{"formula": "PdSnF6", "sg": "R-3", "xc": "HSE06", "calculated bandgap energy [eV]": 4.23}
{"formula": "LaOs2Si2 (001) surface", "sg": "I4/mmm", "xc": "PET-MAD", "ΔE_ads of undissociated H2O (relaxed and computed with an ML potential) [eV]": -0.74}
{"formula": "RuSi2", "sg": "Cmce", "xc": "r2SCAN", "formation energy [eV atom⁻¹]": -0.56, "experimental value": "RuSi2 (phase not stated): formation enthalpy = -16 kcal/mol (298 K)"}
{"formula": "Ag2ZrTeO6", "sg": "R3", "xc": "HSE06", "calculated direct band gap [eV]": 2.66, "calculated fundamental gap including spin–orbit effects [eV]": 2.56, "crystal density [g/cc]": 6.20, "E_hull (compound itself excluded from the hull) [meV per atom]": 28}
{"formula": "Au2SnF8", "sg": "P-1", "xc": "r2SCAN", "crystal density [g/cc]": 6.72, "E_hull (compound itself excluded from the hull) [meV per atom]": 15, "cohesive energy (E_coh) [eV atom⁻¹]": 3.30}
{"formula": "Ca2Pd2Pt2P3", "sg": "I-4m2", "xc": "r2SCAN", "average volume per atom [A^3/atom]": 17.9}
{"formula": "Te2SeO7", "sg": "Pmn21", "xc": "HSE06+D3", "calculated bandgap energy [eV]": 4.60}
{"formula": "Ba2SiSe4", "sg": "P21/m", "xc": "G0W0 with spin-orbit coupling", "calculated bandgap energy [eV]": 3.91}